formula  space group  method  formation energy [eV/atom]
NiMnO₂(OH)₂  C2/m  r2SCAN+rVV10  -1.51